Calculated properties

## amorphous InGaZnO4, O atom (bonded to 3 Ga; 3.14 Å from the defect) at interstitial H (charge +1; as a hydroxyl; nearest metals Ga at 2.5 Å, Zn at 2.5 Å, Zn at 2.5 Å, Zn at 2.6 Å and Ga at 3.0 Å)
DFT (r2SCAN) results
remark: not checked against measurements; a learned potential made the glass; without the cell's charged background, about 0.2 eV higher per unit of positive charge; with the core hole its sign may differ
ΔEB(O 1s, initial state) with respect to the pristine-film O average: 0.60 eV
initial-state contribution to the O 1s binding energy shift, referenced to the same atom with no defect present: 0.14 eV